According to r2SCAN+rVV10, the reaction [C4H4N]* + HfCl4 → Cl* + [C4H4N]HfCl3* at a full inhibitor layer of pyrrole (bound by pyrrole → C4H4N* + ½ H2; 4.0 per nm²) on bare Cu(111) (1.48 nm² cell) (remark: an unconfirmed saddle) has a reacting Hf···N separation at the transition state of 2.17 Å, a reacting Hf···Cl separation at the transition state of 3.46 Å, a reacting Cl···Cu separation at the transition state of 3.37 Å and a reacting N···Cu separation at the transition state of 2.67 Å.

According to r2SCAN+rVV10, the reaction N-H* + HfI4 → N-HfI3* + HI at a full inhibitor layer of acetic acid (bound by AcOH + NH2* → C2H3O2* + NH3; 4.3 per nm²), less one molecule per cell, on a-Si3N4 with an areal density of 4.3 per nm² for NH2 and 4.3 per nm² for NH (surface cell area 1.16 nm²) (remark: one patch of a glass that a learned potential made; the slab has a lower form) has a reacting Hf···N separation at the transition state of 2.08 Å, a reacting N···H separation at the transition state of 1.70 Å, a reacting Hf···I separation at the transition state of 3.77 Å and a reacting H···I separation at the transition state of 1.72 Å.